DFT results

formula, system, functional, remark, "ΔΔE_TS (covered − clean, each vs. gas phase) [eV]"
the reaction TaI2* → TaI* + I* on Al-terminated Al3Ta(110) precovered with 17.2 Al per nm², 1.4 nm² cell, rev-vdW-DF2, this method missed its lab check on clean surfaces' barriers; the top lies below the separated reactants or products, -0.01